a GeTiO4(100) slab in Cmmm (film thickness 9.7 Å) was studied in GGA-PBE, where its mean nearest-neighbour distance equals 1.877 Å, its vertical distance between the film's topmost and bottommost nuclei equals 8.878 Å and its min. internuclear distance equals 1.828 Å.